Calculated properties

Within r²SCAN, SrCr10O15 (Cmce) is found to have a ΔH_f of -2.38 eV per atom.
Within r²SCAN, Sr2AlNbO6 (Fm-3m) is found to have a ΔH_f of -3.29 eV per atom.
RbLiS (P4/nmm) was studied in diffusion Monte Carlo on cohesion (with LDA's fixed nodes), where its atomisation energy per atom calculated with diffusion QMC equals 3.18 eV per atom.
Within r²SCAN, TiRuO4 (Cmmm) is found to have a V/N of 10.6 Å³/atom.
PbTi3O7 (P21/m) was studied in r²SCAN, from the elastic constants, where its compressional wave speed in the polycrystal equals 6.58 km/s, its v_t (polycrystal) equals 3.57 km/s and its Debye temperature θ_D calculated from elastic constants equals 513 K.
Zn3MnS4 (P3m1) was studied in HSEsol, where its calculated band gap equals 3.32 eV.
Within the RPA on formation and cohesion (on r²SCAN's orbitals), Cu3Au-type TiPt3 is found to have an atomisation energy per atom within the random phase approximation (RPA) of 6.22 eV per atom.
Within an optimally tuned hybrid (PBE-based), Sc2TiO5 (Cmc21) is found to have a calculated direct–fundamental bandgap difference (optimally tuned hybrid functional) of 0.04 eV, an optimally tuned short-range exact-exchange fraction of 25.0 % and a spread of the Wannier function used for tuning of 1.09 Å².
Within r²SCAN+rVV10, Ca3BiP (Pm-3m) is found to have a bulk elastic modulus of 41 GPa.
half-Heusler ZrIrAs was studied in the RPA on the bulk modulus (on r²SCAN's orbitals), where its RPA bulk modulus equals 180.8 GPa.
Within r²SCAN, ScSe5 (P-1) is found to have a ΔH_f of -0.70 eV per atom.
A (010) slab of Al5O6(BO3) (Cmc21) was studied in r²SCAN+rVV10, where its specific surface energy equals 1.62 J/m^2.
K2GeTe4 (P21/c) was studied in HSEsol, where its net magnetic moment μ equals 0.00 μB/atom.
Within r²SCAN, YSc3O6 (Ia-3) is found to have a V/N of 12.6 Å³/atom.
Ti3IrO (Cmcm) was studied in the RPA on formation and cohesion (on r²SCAN's orbitals) (remark: from hcp Ti), where its RPA-calculated E_form equals -1.51 eV per atom.
K2HfF6 (Fm-3m) was studied in r²SCAN, where its V/N equals 17.1 Å³/atom.
NaCl-type CaTe was studied in the RPA on formation and cohesion (on r²SCAN's orbitals), where its RPA-calculated E_form equals -1.89 eV per atom and its atomisation energy per atom within the random phase approximation (RPA) equals 3.77 eV per atom. In the lab, it shows a formation enthalpy of -65 kcal/mol (NaCl type, 298 K) and a cohesive energy of 662 kJ/mol, or 3.43 eV per atom (heats of formation).
FeGaGe (Fddd) was studied in r²SCAN+DMFT at 600 K with a fixed double counting, paramagnetic, where its DMFT-calculated electronic gap of the paramagnet equals 0.0 eV, its largest instantaneous local magnetic moment along one axis from DMFT equals 1.90 Bohr magnetons and its long-time local moment from DMFT equals 0.90 Bohr magnetons.
Within r²SCAN, Rb3GaF6 (Fm-3m) is found to have a shear modulus of elasticity of 10 GPa and an elastic modulus of 28 GPa.
TbFeGe2 (P21/m) was studied in r²SCAN (remark: 4f moments left out), where its net magnetic moment μ equals 0.00 μB/atom.
Within r²SCAN+D4, Ag3SbTe3 (Pnma) is found to have a ΔH_f of -0.07 eV per atom.
Within HSE06, Ba2CrO5 (C2/m) is found to have a calculated minimum direct band gap of 2.37 eV.
Within r²SCAN, PrPd2Si (Pnma) is found to have a shear modulus of elasticity of 39 GPa and an elastic modulus of 107 GPa.
Within r²SCAN, Fe3Co (210) (P4/mmm) is found to have a specific surface energy of 2.82 J/m^2.
monoclinic NaNiO2 was studied in DFT (HSE06), where its HSE06 generalized Kohn–Sham gap underlying the G₀W₀ calculation equals 2.26 eV.
ZnGa2GeN4 (I-42m) was studied in r²SCAN, where its shear modulus of elasticity equals 108 GPa and its elastic modulus equals 273 GPa.
Ti2Mn3Ge (10-12) (P63/mmc) was studied in r²SCAN, where its specific surface energy equals 1.98 J/m^2.
MgZn2Se3 (Cmc21) was studied in HSE06, where its V/N equals 24.2 Å³/atom.
ScCu2As2 (P-3m1) was studied in r²SCAN (remark: the crystal is unstable), where its exothermicity of reaction with solid S equals 1.58 eV per S atom.
Within r²SCAN+rVV10, CaBi2O4 (C2/m) is found to have a V/N of 16.9 Å³/atom.
hausmannite (Mn3O4) was studied in HSE06, where its calculated band gap equals 2.79 eV.
Dy4NiTl (F-43m) was studied in r²SCAN, where its bulk elastic modulus equals 62 GPa.